Simulation summary

Formula, System, Functional, Remark, mid-film out-of-plane polarization as a fraction of the bulk value [%]
Pt(111)/wz-Al0.67Sc0.33N(0001)/Pt(111) heterostructure under short-circuit conditions, "8 cation planes thick, ordered alloy with zigzag chains of the rarer cation, fcc Pt strained to fit the film, abrupt single-domain model, with 1 N removed and 1 O added for each outermost cation at its top interface, polarized away from the top interface", r2SCAN+rVV10, not checked against measurements, 103
wurtzite ZnO(0001) thin film sandwiched between RuAl(110) electrodes under short-circuit conditions, "8 cation planes thick, CsCl-type RuAl strained to fit the film, abrupt single-domain model", r2SCAN+rVV10, "not checked against measurements; the electrode is strained by up to 6.2%; an electrode reconstructed; carriers spilled into the film in r2SCAN+rVV10, so barriers and fields reflect a pinned band edge, not the interface", 104